Simulation summary

Task: estimate the r2SCAN result for SrNiRuGa2 (I-4m2, No. 119) (remark: metallic, and in good metals electrons carry most of the heat).
Answer: B/G ratio 1.70, P-wave velocity V_P 4.24 km s⁻¹, shear sound velocity 2.44 km s⁻¹, average speed of sound 2.71 km s⁻¹, Debye temperature 303 K and minimum lattice contribution to the thermal conductivity 0.72 W/(m K)